DFT results

[PBE+MBD] AsCl3 (P212121), scheme: MBD, parts: molecules: volume in PBE+MBD = 31.17 Å³ per atom, lattice energy in PBE+MBD = 40.4 kJ/mol